Calculated properties

CCHCHCCHC* → CHCCHCHC* + C* on Ru(10-11) | harmonic transition-state theory on optB88-vdW//rev-vdW-DF2 (remark: the same calculation in rev-vdW-DF2 missed its lab check on barriers; the barrier may be too low, as DFT didn't follow the whole path) | log10 of the forward rate constant in s⁻¹ at 200 °C: -0.2 | log10 of the forward rate constant in s⁻¹ at 300 °C: 2.2 | log10 of the forward rate constant in s⁻¹ at 400 °C: 3.9 | common logarithm of the rate constant of the back reaction in s⁻¹ per site, at 300 °C and unit coverages: 1.4